| Compound | Space group | Method | Remark | Energy relative to the Cm order [meV/atom] |
|---|---|---|---|---|
| Hg2SSe | Cm | PBE+D3 | doubtful: it includes the strain energy of another functional's geometry | 3.576 |